DFT results

Crystal & Symmetry & Case & Method & Remark & Result \\
\hline
Ca4N2Se & Cmcm & Br substituting for Se, 1 in 4 & HSE06 hybrid DFT & - & calculated largest gap near E$_F$ 0.837 eV; calculated E$_{LUMO}$ − E$_{HOMO}$ 0.100 eV; total spin moment per cell 1 μ_B; max. atomic spin moment m$_s$ 0.076 μ_B \\
Ti2PdSi2 & P4/mbm & (100) surface, 9.3 Å film & GGA-PBEsol & - & work function φ 3.8 eV \\
(100)-oriented MgLaPt surface & P4/nmm, #129 & 8.4 Å thick film & TM & - & density of states within about 0.2 eV of the Fermi energy 0.713 states/eV per atom \\
Pd$_4$CuIn & C2/m, #12 & - & LDA (VWN) & - & density of states within about 0.2 eV of the Fermi energy 0.450 states/eV per atom \\
AgBF$_4$ (silver fluoborate) & Cmcm, #63 & Cl$_{F}$ defect (site 1 of 2), on 1 of 24 sublattice sites & r2SCAN meta-GGA & - & unit-cell parameter a 6.983 angstrom; unit-cell edge length b 6.446 angstrom; c 7.247 angstrom; d$_{avg}$ (doped site to nearest atom) 1.908 angstrom; volumetric strain based on volume per atom 2.502 % \\
MnNiSn & P6$_3$/mmc, #194 & - & r2SCAN+rVV10 & - & density of states within about 0.2 eV of the Fermi energy 0.558 states/eV per atom; spin polarisation near the Fermi level -54.32 %; max. atomic spin moment m$_s$ 3.880 μ_B \\
YSbS$_3$ & P2$_1$/m, #11 & - & r2SCAN+SOC & - & directionally averaged hole effective mass (harmonic mean) 0.708 m_e \\
Be$_2$Zr & Cmmm, #65 & - & HSE06 hybrid DFT & - & density of states within about 0.4 eV of the Fermi energy 0.491 states/eV per atom \\
(010)-oriented HfPdSi surface & P2$_1$/m, #11 & 3.9 Å thick film & HSE06 hybrid DFT & - & calculated E$_g$ (direct) 0.497 eV \\
AuAl & I4/mcm, #140 & Zn$_{Al}$ defect, on 1 of 16 sublattice sites & GGA-PBEsol & - & substitutional energy 0.7 eV \\
Au$_4$Cu & I4/mmm, #139 & Pt$_{Au}$ defect (next to 8 Au and 4 Cu), on 1 of 20 sublattice sites & PET-OMAD-S (machine-learned potential) & - & substitutional energy -0.1 eV \\
ZrTiSb$_2$ & P2$_1$, #4 & Ti$_{i}$ (q = 0) defect, supercell of 32 atoms & r2SCAN meta-GGA & - & largest host-atom relaxation distance 0.598 angstrom \\
ZrPd$_5$Ga & P4/mmm, #123 & Va$_{Zr}$ (q = 0) defect, supercell of 28 atoms & optPBE-vdW & - & density of states within about 0.4 eV of the Fermi energy 0.514 states/eV per atom \\
In$_2$AlAs$_2$Sb & I-4m2, #119 & - & r2SCAN meta-GGA & - & V/N 28 Å^3/atom \\
InGaSb$_2$ & Pm, #6 & Ge$_{Sb}$ defect (site 5 of 6), on 1 of 12 sublattice sites & r2SCAN meta-GGA & - & substitutional energy 0.7 eV \\
1T-vanadium(IV) selenide & - & - & rVV10 & - & density of states within about 0.4 eV of the Fermi energy 0.702 states/eV per atom; spin polarisation near the Fermi level 28.44 %; max. atomic spin moment m$_s$ 0.842 μ_B \\
WGeAs & C2/m & (110) surface, 12.1 Å film & HSE06 hybrid DFT & - & work function φ 5.1 eV \\
(010)-oriented Ge$_2$STe surface & P2$_1$/m, #11 & 10.0 Å thick film & MVS & - & EA 4.0 eV \\
WRh$_2$Cu & - & (100) slab, ~8 Å thick ({110} of the parent tetragonal lattice), outermost Cu replaced by Ag & GGA-PBEsol & - & work function φ 5.0 eV \\
(10-11)-oriented Ag$_4$Cu surface & R-3m, #166 & 9.8 Å thick film & HSE06 hybrid DFT & - & work function φ 4.1 eV \\
Mg$_2$GeO$_4$ (magnesium orthogermanate) & Pbam, #55 & (010) facet, 9.0 Å thick film & HSE06 hybrid DFT & - & ionization potential 7.6 eV \\
(100)-oriented Ba$_6$Mg$_2$In surface & Fmmm, #69 & 9.1 Å thick film & r2SCAN meta-GGA & - & ⟨d$_{NN}$⟩ 3.611 angstrom; height difference between the highest and lowest nuclei in the film 6.187 angstrom; minimum nearest-neighbour distance 3.526 angstrom \\
In$_2$BPAs$_2$ & Imm2, #44 & - & HSEsol & - & density of states within about 0.4 eV of the Fermi energy 0.021 states/eV per atom \\
TaSnS4 & C2/m & sheet, 1 layer & rVV10 & doubtful & work function φ 5.7 eV \\